Formula  Space group  Case  Theory  Remark  Result
Er2Ga3Rh2Zn  Cm  -  r2SCAN meta-GGA  4f moments left out  net moment 0.0 μB/atom
LiRh3Y2  R-3m  (01-12) face  r2SCAN meta-GGA  -  surface energy 1.4 J/m2